Simulation summary

CsSr2LaMg8Al8N16(110) [I4/m, No. 87]; DFT-r2SCAN (remark: may be polar); surface energy: 1.58 J/m²
Zr2Cu2Ga3 [Cmcm, No. 63]; DFT-r2SCAN; shear modulus: 77 GPa; Young's modulus: 192 GPa
AgBi2TaTe2O10 [P-1]; DFT-r2SCAN; electronic permittivity by r2SCAN: 5.14
SrBi2Se4 [Pnma, No. 62]; r²SCAN+rVV10; density: 6.68 g/cm³; energy above competing phases: 11 meV/atom; cohesive energy: 3.52 eV/atom
KYTe2 [R-3m]; r²SCAN+rVV10; density: 4.54 g/cm³; energy above competing phases: -161 meV/atom; cohesive energy: 4.22 eV/atom
BaCu5Si3(010) [Cmcm, No. 63]; DFT-r2SCAN; surface energy: 1.07 J/m²
MnHfO3 [R3c, No. 161], gap: HSE06, wavelength: 589, thickness: 500; an independent-particle absorption spectrum (r²SCAN+U, shifted to HSE06's gap); theoretical height of the onset of absorption above the band gap: 0.35 eV; refractive index at 589 nm: 2.07; birefringence at 589 nm: 0.039
Sr15HgSn8O32(110) [Pm, No. 6]; DFT-r2SCAN; surface energy: 1.06 J/m²
Li2TlCa4InO8 [I4mm, No. 107]; r²SCAN+rVV10; density: 5.10 g/cm³; energy above competing phases: 49 meV/atom; cohesive energy: 4.91 eV/atom
Cs2Sb2TeS3 [P-1]; r²SCAN+rVV10; bulk modulus: 18 GPa
BeZrF6 [Pnma, No. 62]; DFT-PBEsol; volume: 13.0 Å³ per atom
TiTaN3 [R-3], (0001) surface; DFT-r2SCAN; ionization energy: 7.35 eV
Se8S [C2, No. 5]; r²SCAN+rVV10; density: 4.59 g/cm³; energy above competing phases: 12 meV/atom; cohesive energy: 2.72 eV/atom
PbLu5Y6O18 [Pm]; DFT-HSE06; theoretical band gap: 2.26 eV
Hf3Sn2O8(001) [P2_1/c, No. 14]; DFT-r2SCAN; surface energy: 1.15 J/m²
NbS2Br2 [C2/m, No. 12], H_{i} center; the study of a defect (r²SCAN+rVV10, against HSE06's band edges); defect's formation energy in mid-gap, under the growth that favours it: 1.71 eV
BaAl2Te4 [Cccm]; the study of doping limits (r²SCAN+rVV10, against HSE06's band edges); p-type doping limit above the valence-band top: 0.13 eV; n-type doping limit below the conduction-band bottom: -0.10 eV; higher doping limit: 0.13 eV
hexagonal diamond Si [P63/mmc]; DFT-r2SCAN; formation energy: 0.01 eV per atom
Sc3Ni [Pnma, No. 62], H_{i} center; DFT-r2SCAN; binding energy of one added H atom: 0.87 eV; volume that one added H atom takes up: 1.3 Å³; change of the cell's net moment with one H atom added: 2 μB
Cs2Cd2Te2S [C2/m]; DFT-HSE06; theoretical least direct gap: 2.51 eV; theoretical band gap with spin-orbit coupling: 2.33 eV
TaMn4Cu27 [R3m, No. 160]; DFT-r2SCAN (remark: the magnetic order is undecided); largest atomic moment: 3.34 μB; magnetisation: 0.02 T; size of the spin polarisation at Fermi level: 5 %; lead of parallel spins over the best other order: -200 meV per magnetic atom
Ir2Be2Zn [I4/mmm, No. 139]; a learned potential, on a structure that the potential relaxed and DFT didn't; volume by a learned potential, on a structure that it relaxed and DFT didn't: 11.34 Å³ per atom; formation energy by a learned potential, on a structure that it relaxed and DFT didn't: -0.459 eV per atom; energy above rivals by a learned potential, on a structure that it relaxed and DFT didn't: 46 meV per atom
CsSnGeSiP3 [C2/m, No. 12]; DFT-HSE06; theoretical least direct gap: 1.99 eV
Ti4ZnAl11 [P4mm]; DFT-r2SCAN; shear modulus: 91 GPa; Young's modulus: 217 GPa